First-principles data

[r2SCAN] an O vacancy near the interface of SiO2 on Si0.5Ge0.5(001) strained to Si, 2.0 Å into the amorphous SiO2 from interface 1, total charge 0, reaction: Si-Si + H2 → Si-H + H-Si (remark: one path at one site in one model; may include a change elsewhere in the stack; not checked against measurements): initial-state energy relative to the isolated neutral site and gas-phase H2 = 0.21 eV, apparent reaction barrier measured from the isolated neutral site and gaseous H2 = 2.01 eV, FS energy referenced to the separated reactants, neutral site and gas-phase H2 = -0.34 eV
[HISS] regular In-O bond near the interface of Al2O3 on In-terminated InP(001), 0.5 Å into the amorphous Al2O3 from interface 1, the upper cation-terminated (001) face of InP against Al2O3, total charge 0, reaction: In-O + H2 → In-H + H-O (remark: one path at one site in one model; the bonds that change differ from those named; may include a change elsewhere in the stack; not checked against measurements): initial-state energy relative to the isolated neutral site and gas-phase H2 = 0.58 eV, apparent reaction barrier measured from the isolated neutral site and gaseous H2 = 0.93 eV
[r2SCAN+rVV10] O vacancy in the near-interface region of the SiO2/4H-SiC stack with polar interfaces, model 3, 5.6 Å into the amorphous SiO2 from interface 1, the Si face, (0001), of 4H-SiC against SiO2, total charge 0, reaction: Si-Si + H2 → Si-H + H-Si (remark: one path at one site in one model; may include a change elsewhere in the stack; not checked against measurements): initial-state energy relative to the isolated neutral site and gas-phase H2 = -0.12 eV, apparent reaction barrier measured from the isolated neutral site and gaseous H2 = 1.83 eV, FS energy referenced to the separated reactants, neutral site and gas-phase H2 = -1.47 eV
[HISS] an O vacancy near the interface of Al-doped HfO2/SiO2 on Si(001), 0.2 Å into the amorphous HfO2 from interface 3, the second interface of SiO2 with HfO2, total charge 0, reaction: the O vacancy + H2 → 2 H on its cations (remark: one path at one site in one model; not checked against measurements): initial-state energy relative to the isolated neutral site and gas-phase H2 = -0.03 eV, apparent reaction barrier measured from the isolated neutral site and gaseous H2 = 0.39 eV, FS energy referenced to the separated reactants, neutral site and gas-phase H2 = -0.10 eV
[r2SCAN] O monovacancy close to the am-SiO2/beta-Ga2O3(-201) heterointerface, 2.9 Å into the β-Ga2O3 from interface 1, total charge 0, reaction: the O vacancy + H2 → 2 H on its cations (remark: one path at one site in one model; not checked against measurements): initial-state energy relative to the isolated neutral site and gas-phase H2 = 0.39 eV, apparent reaction barrier measured from the isolated neutral site and gaseous H2 = 0.77 eV, FS energy referenced to the separated reactants, neutral site and gas-phase H2 = -0.64 eV